We ran r²SCAN on intermetallic Ca3Rh4Ga4 (No. 217) and found that its formation energy is -0.74 eV/atom. When ordered ZrSn0.25Si1.75 (No. 2) is calculated with r²SCAN, the formation energy is -0.55 eV/atom. When intermetallic La3NiPt (No. 146) is calculated with r²SCAN, the formation energy is -0.62 eV/atom. When TlGa32Al15O72 (P3) is calculated with r²SCAN, the formation energy is -2.41 eV/atom. When Pt5In2 (Cccm) is calculated with r²SCAN, the formation energy is -0.42 eV/atom. We ran r2SCAN+U on zirconium molybdenum oxide (Zr2MoO6) (No. 2) and found that its formation energy is -3.17 eV/atom. We ran r2SCAN+rVV10 on tantalum selenide (Ta2Se3) (No. 11) (NM calculation) and found that its formation energy is -0.87 eV/atom. We ran r2SCAN+rVV10 on GdSiB (No. 187) and found that its formation energy is -0.71 eV/atom. When indium aluminum bismuth phosphide (In24Al7BiP32) (No. 215) is calculated with r2SCANh, the formation energy is -0.44 eV/atom. We ran r²SCAN on zirconium cobalt silicide (ZrCoSi3) (No. 65) and found that its formation energy is -0.62 eV/atom. We ran r2SCAN+rVV10 on rhodium bismuth sulfide (Rh7Bi4S4) (No. 12) and found that its formation energy is -0.41 eV/atom. We ran r²SCAN on copper silicide (Cu9Si) (No. 65) and found that its formation energy is -0.02 eV/atom.